Task: estimate the DFT-HSE06 result for AgAu3Ca2S8Si2 (space group P2).
Answer: median optical excitation energy 6.633 eV

Q: What does DFT-HSE06 give for a neutral vacancy on the gallium sublattice (VGa) in Ga2La2Sn (space group P4/mbm) (relative to the pure elements, supercell of 30 atoms) (remark: doubtful: it includes the strain energy of another functional's geometry)?
A: The formation energy E_f is 1.32 eV.

Task: estimate the DFT-HSE06 result for a (0001)-oriented surface of neptunium tribromide (NpBr3) (space group P63/m) (6.5 Å slab) (remark: doubtful).
Answer: electron affinity χ 3.31 eV

Task: estimate the DFT-PBEsol result for a (001)-oriented surface of AuMgSr (space group Pnma) (17.8 Å slab).
Answer: E_vac − EF 2.58 eV

Q: What does DFT-HSE06 give for a (111)-oriented surface of Ir3Rh (space group Pm-3m) (17.6 Å slab) (remark: doubtful: it includes the strain energy of another functional's geometry)?
A: The surface energy γ is 2.65 J m⁻².

Task: estimate the DFT-r2SCAN result for a neutral O vacancy (site 4 of 4) in UPb2TeO8 (space group P21/c) (24-atom cell, from the pure elements).
Answer: formation energy E_f 1.87 eV

Task: estimate the DFT (LDA) result for U2Ir2Sn (space group P4/mbm).
Answer: average DOS within approximately ±0.4 eV of the Fermi level 2.284 states/eV per atom, spin polarization near the Fermi level 35.62 % and highest spin moment of any atom 0.813 Bohr magnetons

Q: What does BLYP give for Sr4AgAu3Bi4 (space group P-43m) (remark: doubtful)?
A: The average DOS within approximately ±0.4 eV of the Fermi level is 0.185 states/eV per atom.